EAM (force field) run on AgAl3 (Pmmn), (010) surface, 4.0 Å film finished: surface energy σ = 1.02 J/m^2